DFT results

Calculations on an O vacancy holding two H in amorphous In-Ga-Zn oxide (In:Ga:Zn = 2:1:2) with DD-PBE0 (remark: a learned potential made the glass; not checked against measurements) yield a standard deviation over sites of the Fermi level at which charge states +2 and 0 have equal formation energy of 0.10 eV and a standard deviation of the (+2/0) charge transition level over sites, after any downhill hop in each charge state of 0.16 eV.

With rev-vdW-DF2, we obtain for the reaction MoH2(EtCp)2(g) + 7 N2H4(g) → Mo(s) + 14 HCN(g) + 17 H2(g) (remark: this method missed its lab check, putting depositions too far uphill) a reaction energy (electronic) of 17.70 eV, a Gibbs free energy of reaction at 200 °C and 1 bar partial pressure of each gas of -2.25 eV, a Gibbs free energy of reaction at 300 °C and 1 bar partial pressure of each gas of -5.47 eV and a Gibbs free energy of reaction at 400 °C and 1 bar partial pressure of each gas of -8.74 eV.

With PBEsol, we obtain for Cl at the Σ5 (310)[001] symmetric tilt grain boundary in fcc Rh (one solute atom per 0.91 nm²) (remark: the same calculation in r2SCAN missed its lab check) an impurity segregation energy from substitutional solution in bulk rhodium, energetically most favourable site (negative if bound) of -1.55 eV.

With B2GP-PLYP-D3(BJ)//ωB97X-D3(BJ), we obtain for dissociative electron ionisation of an isolated TeO2Cl molecule into TeO2⁺, atomic chlorine and 2 outgoing electrons (remark: not checked against measurements) a 0 K thermochemical threshold energy of 11.75 eV.

Calculations on a Cl atom (in Cl3H2MoN; bonded to Mo; accepting 2 H bonds from O) of the adsorbed product of the step O-MoCl4* + NH3 → O-MoCl3(NH2)* + HCl (earlier: MoCl5 binds at O-H and loses Cl as HCl) on α-cristobalite SiO2(101) with 4.9 Q³ silanols/nm² (surface coverage 0.61 nm⁻²) with HSE06 ΔSCF on r²SCAN+rVV10 geometries (remark: its lab check passed, but had no case like this; the product may have lower forms) yield a Cl 2p3/2 core ionization energy (relative to the vacuum level of the surface with no adsorbate, calibrated using one experimental peak) of 204.60 eV.

Calculations on Ru substituting for Al at the coincidence interface of RuAl(110) with Ti-terminated TiN(111) (one antisite atom per 1.64 nm², matched at 13:21 surface cells, rotated by 11.3°, TiN strained by 1.7% and -1.2%) with r²SCAN (remark: not checked against measurements; an idealized interface, with no sites tried inside the TiN; the conductor would break within itself first) yield a free-surface segregation energy from a substitutional site in bulk RuAl (negative if bound) (antisite atom on the TiN fracture surface) of 1.36 eV.

With HSE06, we obtain for oxygen vacancy near the a-HfO2/a-In3GaZn2O8 interface (1.4 Å into the amorphous HfO2 from interface 2, total charge +2, reaction: H in the O vacancy + H on a nearby anion → the vacancy + H2) (remark: one path at one site in one model; the H2 is bound to the site; an end point may not be fully relaxed; may include a change elsewhere in the stack; the path dips below its start; not checked against measurements) a forward reaction barrier of 1.40 eV and an EFS − EIS of 1.07 eV.

With LAK on r²SCAN geometries, we obtain for Ge:Bi (Fd-3m, 3.12 at.% substitutional, N_Bi = 1.4×10²¹ cm⁻³) (periodically repeated neutral dopants, lattice constants fixed at the undoped r2SCAN values, no SOC, L-point conduction band edge) (remark: not checked against measurements; the sampled k-points may miss some valleys) an EF − EC (undoped host with the same number of electrons in jellium) of 0.483 eV.

Calculations on the planar-constrained layered hexagonal phase of GaN with 4.17% of the cations replaced by Zn and 4.17% of the anions by O (stress-free, Ga46Zn2N46O2 SQS supercell, one configuration) with r²SCAN+rVV10 yield a V per cation of 22.24 Å^3 and a c/a lattice parameter ratio of 1.424.

Calculations on the metal with the most spin at an O vacancy (charge +1) in amorphous In-Ga-O with In:Ga = 3:1 with LAK on r²SCAN geometries (remark: not checked against measurements; a learned potential made the glass; the isotropic part lacks core polarization; such forms are almost never the stable ones; most sites may ionize in a larger cell) yield an isotropic ¹¹⁵In hyperfine coupling (mean over 6 sites where that is In) of 2463 MHz, a lowest ¹¹⁵In Fermi contact hyperfine coupling over 6 sites where the metal in question is In of 881 MHz, an isotropic ¹¹⁵In HFCC (maximum over 6 sites with In as that atom) of 5667 MHz and a scatter (1σ) of the isotropic ¹¹⁵In hyperfine coupling (over 6 sites where that is In) of 1712 MHz.

With r²SCAN+rVV10//rev-vdW-DF2, we obtain for CH2C(O)O on Pt(111) (remark: the same calculation in rev-vdW-DF2 missed its lab check) a formation energy relative to CH4(g), H2O(g) and H2(g) of 3.05 eV.

Calculations on the reaction of H3PO4 with the zirconium silicate model compound Zr(OH)3-OSi(OH)3 to break the Zr–O bond under aqueous conditions (plus 3 explicit H2O, etchant conc. 1 M, route beginning with attachment of the incoming group to the metal) with LC-ωPBE-D3(BJ)/SMD//B3LYP-D4 (remark: this method missed its lab check; the metal has fewer neighbors than in many solids, so may react far more easily than its film; the metal may hold too few waters; ωB97M-V's barriers on metals are below measured ones; forms with a further bridge, which can be much lower, were left out) yield a free energy of activation ΔG_act (25 °C, max. rise from reactants or any prior minimum) of 52.4 kJ mol⁻¹ and a lg(k/s⁻¹) per bond from Eyring theory at 25 °C and c(etchant) = 1 mol/L of 3.6.